{"formula": "PbRuLa₃", "sg": "#221", "case": "same cell size and shape as La₃RuSn", "xc": "PET-OMAD-S (machine-learned potential)", "longitudinal speed of sound in a polycrystal [km/s]": 3.114, "transverse speed of sound in a polycrystal [km/s]": 1.434, "elastic Debye temperature [K]": 152.4}
{"formula": "B₅P₂AsSb₂", "sg": "#44", "xc": "r²SCAN", "longitudinal speed of sound in a polycrystal [km/s]": 7.708, "transverse speed of sound in a polycrystal [km/s]": 4.954, "elastic Debye temperature [K]": 664.6}
{"formula": "WRh7", "sg": "Fm-3m", "xc": "PET-OMat-S (machine-learned potential)", "longitudinal speed of sound in a polycrystal [km/s]": 5.802, "transverse speed of sound in a polycrystal [km/s]": 3.254, "elastic Debye temperature [K]": 445.0}
{"formula": "MoTi", "sg": "#227", "xc": "PET-OMat-S (machine-learned potential)", "longitudinal speed of sound in a polycrystal [km/s]": 5.162, "transverse speed of sound in a polycrystal [km/s]": 1.839, "elastic Debye temperature [K]": 246.9}
{"formula": "rock-salt indium nitride", "sg": "#225", "xc": "CHGNet 0.3.0 (machine-learned potential)", "longitudinal speed of sound in a polycrystal [km/s]": 4.230, "transverse speed of sound in a polycrystal [km/s]": 2.063, "elastic Debye temperature [K]": 291.9, "experiment": "InN (wurtzite, P63mc): Debye temperature 660 K (calorimetric, calorimetry)"}
{"formula": "GaIrTiCa", "sg": "#216", "xc": "PET-OMAD-S (machine-learned potential)", "longitudinal speed of sound in a polycrystal [km/s]": 4.327, "transverse speed of sound in a polycrystal [km/s]": 1.947, "elastic Debye temperature [K]": 257.6}
{"formula": "CoRuZrGe", "sg": "#216", "xc": "PET-OMat-S (machine-learned potential)", "longitudinal speed of sound in a polycrystal [km/s]": 5.065, "transverse speed of sound in a polycrystal [km/s]": 2.109, "elastic Debye temperature [K]": 288.6}
{"formula": "AlCuF₄", "sg": "#215", "xc": "SevenNet-l3i5 (machine-learned potential)", "remark": "doubtful: the cell is unstable against strain in DFT", "longitudinal speed of sound in a polycrystal [km/s]": 4.567, "transverse speed of sound in a polycrystal [km/s]": 1.629, "elastic Debye temperature [K]": 227.0}
{"formula": "AlGaIr₄Fe₂", "sg": "#123", "xc": "r²SCAN+rVV10", "longitudinal speed of sound in a polycrystal [km/s]": 5.035, "transverse speed of sound in a polycrystal [km/s]": 2.488, "elastic Debye temperature [K]": 349.4}
{"formula": "Pd₁₂Ta", "sg": "#204", "xc": "EAM (force field)", "longitudinal speed of sound in a polycrystal [km/s]": 4.442, "transverse speed of sound in a polycrystal [km/s]": 1.851, "elastic Debye temperature [K]": 247.6}
{"formula": "Sr2CoO3H", "sg": "Immm", "xc": "GGA-PBEsol", "longitudinal speed of sound in a polycrystal [km/s]": 6.325, "transverse speed of sound in a polycrystal [km/s]": 3.653, "elastic Debye temperature [K]": 530.0}
{"formula": "CoCu11", "sg": "C2/m", "xc": "GGA-PBEsol", "longitudinal speed of sound in a polycrystal [km/s]": 5.224, "transverse speed of sound in a polycrystal [km/s]": 2.578, "elastic Debye temperature [K]": 384.8}